Simulation summary

When AlMe2(OiPr) adsorbed on bare Ru(0001) (0.99 intact molecules per nm²) is calculated with rev-vdW-DF2 (remark: at best metastable, as a reacted form is lower in r2SCAN+rVV10), the length of the shortest adsorbate-to-surface Al-Ru bond is 2.54 angstrom.